Simulation summary

Q: What does RPBE//rev-vdW-DF2 give for the surface step Rh(CH2CHCH2)* + H* → Rh* + CH3CHCH2* on RhAl(110) terminated by both Al and Rh (remark: this method puts whole depositions too far uphill)?
A: The reaction energy (each species adsorbed separately) is 0.42 eV.

Task: estimate the r2SCAN+rVV10//rev-vdW-DF2 result for the splitting of surface-bound Ta(NH3)Cl2 into surface-bound TaCl2 and NH3 on the nitrogen-terminated (10-11) face of the epsilon phase of TaN (remark: this method puts whole depositions too far uphill).
Answer: reaction energy (each species adsorbed separately) -0.49 eV

Q: What does r2SCAN+rVV10//rev-vdW-DF2 give for ring opening of adsorbed cyclo[CCHCHCHCH] to adsorbed CHCHCHCHC on the mixed N/Ti-terminated TiN(100) surface (remark: not checked against measurements)?
A: The reaction energy (each species adsorbed separately) is 1.59 eV.

Task: estimate the r2SCAN+rVV10 result for the reaction Si-Si + H2O → Si-OH + H-Si of one molecule with one Si-Si bond in silicon-rich amorphous SiN:H containing 13 at.% hydrogen (modeled as Si52N56H16) (at one 2.58 Å bond picked as typical, with the attacked Si bonded to 3 N and 1 Si, and the leaving Si to 3 N and 1 Si at angles of 100°, 117° and 123° to the bond) (remark: this method missed its lab check on reaction energies; the glass is a bond-switching model; other bonds change too).
Answer: reaction energy (from the free gas and the empty glass, negative if favourable) 0.18 eV